DFT results

r2SCAN+rVV10 run on adsorbed COS on hydroxylated anatase-TiO2(001), 4.7 terminal OH/nm², molecularly adsorbed at 0.78 per nm² (remark: not checked against measurements; the real surface's reconstruction is left out) finished: adsorption energy, defined as E(adsorbate/surface) − E(surface) − E(free adsorbate) = -0.42 eV